{"compound": "Ge(100)(2×1)-H (one H atop each dimer atom) with 3.1 Br per nm² substituted for H", "system": "lateral cell area of 1.28 nm²", "method": "rev-vdW-DF2//r2SCAN+rVV10", "remark": "r2SCAN+rVV10 missed its lab check on level shifts", "vacuum level offset between the modified and unmodified surfaces (modified minus unmodified), referenced to the bulk-like region of the slab [eV]": 0.86}
{"compound": "GaN(10-10) with one F on each top Ga and one H on each top N, after 4.1 N per nm² are each replaced by 3 F", "system": "lateral cell area of 0.99 nm²", "method": "rev-vdW-DF2//r2SCAN+rVV10", "vacuum level offset between the modified and unmodified surfaces (modified minus unmodified), referenced to the bulk-like region of the slab [eV]": 1.24}